[DFT (PBEsol)] CsCl-type TiRu, uniaxial [001] strain of +1%: density = 8.713 g/cm³, mean distance to the nearest neighbour = 2.642 Å, shortest distance from Ru to its first shell of neighbours = 2.642 Å, longest distance from Ru to its first shell of neighbours = 2.642 Å, mean transverse strain = -0.238 %
[DFT (PBEsol)] ordered HgS0.5Se0.5 (No. 160): density = 7.788 g/cm³, lattice constant a = 4.255 Å, mean distance from the Hg site to its 4 nearest neighbours = 2.609 Å
[DFT (PBE)] K2Sn2Si2O7 (No. 164): density = 3.748 g/cm³, mean distance to the nearest neighbour = 1.921 Å, lattice constant a = 5.635 Å, lattice constant c = 7.795 Å, mean distance from the Sn site to its 3 nearest neighbours = 2.114 Å
[DFT (PBE)] Cs2CuInBr6 (Fm-3m): density = 4.681 g/cm³, mean distance to the nearest neighbour = 2.942 Å, lattice constant a = 10.94 Å, mean distance from the Cu site to its 6 nearest neighbours = 2.701 Å
[DFT (PBEsol)] hexagonal Gd2O3: density = 8.692 g/cm³, mean distance to the nearest neighbour = 2.297 Å, lattice constant a = 3.702 Å, lattice constant c = 5.835 Å, shortest distance from Gd to another atom = 2.227 Å; vs experimental value: Gd2O3 (cubic, Ia-3): density = 7.41 g/cm³
[DFT (PBEsol)] TaIrNi (No. 62): density = 16.87 g/cm³, mean distance to the nearest neighbour = 2.478 Å, lattice constant a = 5.951 Å, lattice constant b = 3.669 Å, lattice constant c = 7.788 Å, mean distance from the Ni site to its 9 nearest neighbours = 2.551 Å
[DFT (PBE)] ordered Ba0.5Sr0.5HfO3 (No. 225): density = 7.702 g/cm³, mean distance to the nearest neighbour = 2.264 Å
[PBE+D3(BJ)] NaGaSSe (No. 187): density = 3.422 g/cm³, mean distance to the nearest neighbour = 2.567 Å, lattice constant a = 3.509 Å, lattice constant c = 18.55 Å, mean distance from the Na site to its 4 nearest neighbours = 2.990 Å
[DFT (PBE)] Ge6SSe5 (C2/m): density = 5.360 g/cm³, mean distance to the nearest neighbour = 2.781 Å, lattice constant a = 6.891 Å, lattice constant b = 11.94 Å, lattice constant c = 6.891 Å, β of the conventional cell = 109.5 °
[DFT (PBE)] ordered Hg0.375Zn0.625Te (No. 156): density = 6.290 g/cm³, mean distance to the nearest neighbour = 2.712 Å, lattice constant a = 4.492 Å, lattice constant c = 29.46 Å, mean distance from the Te site to its 4 nearest neighbours = 2.757 Å
[DFT (PBE)] TiTaRuCu (No. 99): density = 10.84 g/cm³, mean distance to the nearest neighbour = 2.661 Å, lattice constant a = 3.075 Å, lattice constant c = 6.370 Å, mean distance from the Cu site to its 14 nearest neighbours = 2.874 Å
[DFT (PBE)] La2CaSnO6 (No. 148): density = 5.895 g/cm³, mean distance to the nearest neighbour = 2.175 Å, lattice constant a = 6.011 Å, lattice constant c = 14.38 Å, mean distance from the Ca site to its 6 nearest neighbours = 2.331 Å